First-principles data

a-In-Zn-O (cation ratio In:Zn = 1:5), Zn atom (bonded to 5 O; to 4 O without the defect; 2.76 Å from the defect) at interstitial H (charge -1; as a hydroxyl; nearest metals Zn at 2.0 Å, Zn at 2.3 Å, Zn at 2.5 Å, Zn at 2.5 Å and Zn at 2.8 Å)
functional: r²SCAN
remark: not checked against measurements; a learned potential made the glass; it may ionize in a larger cell; metals trap two of the electrons, and in HSE06 such forms are almost never as stable as charge +1; without the cell's charged background, about 0.2 eV higher per unit of positive charge; with the core hole its sign may differ
Zn 1s binding energy shift in the initial-state approximation, relative to the Zn mean in the pristine film: -0.08 eV
initial-state contribution to the Zn 1s binding energy shift, referenced to the same atom with no defect present: -0.04 eV